Calculated properties

Q: What does r2SCAN + transition-state theory give for H interstitial in amorphous InGaZnO4 (cooling rate 270 K/ps) (mean over samples) (remark: a learned potential made the glass; the activation energy is too high, to judge by measurements)?
A: The log10 of the effective defect diffusivity in cm²/s at 100 °C, Fermi level at the conduction band minimum, including trapping at charge -1 is -18.8, the log10 of the effective defect diffusivity in cm²/s at 200 °C, Fermi level at the conduction band minimum, including trapping at charge -1 is -15.1, the log10 of the effective defect diffusivity in cm²/s at 300 °C, Fermi level at the conduction band minimum, including trapping at charge -1 is -12.8 and the log10 of the effective defect diffusivity in cm²/s at 400 °C, Fermi level at the conduction band minimum, including trapping at charge -1 is -11.1.